First-principles data

compound & space group & case & theory & result \\
\hline
ZrIrPdAl & F-43m, No. 216 & titanium atom occupying a zirconium lattice site, 1-in-8 replacement & r2SCAN & near-Fermi-level density of states (DOS, window half-width ≈ 0.4 eV) 0.546 states/eV per atom \\
Sr2TiRuO6 & Fm-3m & - & PBEsol+SOC & total magnetic moment per atom 0.19 Bohr magnetons per atom \\
Hf2AlSi2(100) surface & Immm, No. 71 & 7.7 Å slab & r2SCAN & surface energy σ 1.87 J/m^2 \\
BaSr2FeSn2O9 & P-3m1 & - & HSE06 & average volume per atom 13.0 Å^3/atom \\